DFT results

Crystal, Case, Method, Remark, Result
Cl on O's site in amorphous InGaZnO4 (cooled at 270 K/ps), "at an O site originally bonded to Ga at 1.82 Å, Ga at 1.84 Å, In at 2.31 Å, Fermi level at the conduction band minimum, against ½Cl2 and ½O2", DD-PBE0, a learned potential made the glass; not checked against measurements; one site in one model; may include the glass's own relaxation; includes a lasting rearrangement of the glass, energy required to form the defect in charge state -1 2.59 eV
Si2N2O/Si(001) interface with a nearby nitrogen vacancy, "0.4 Å into the Si from interface 2, at a site bonded to 3 Si, Fermi level at the VBM of Si, against N2 molecules", r²SCAN, one site in one model; not checked against measurements, formation energy of the +1 charge state 1.64 eV; formation energy of the 0 charge state 2.66 eV; formation energy of the -1 charge state 3.46 eV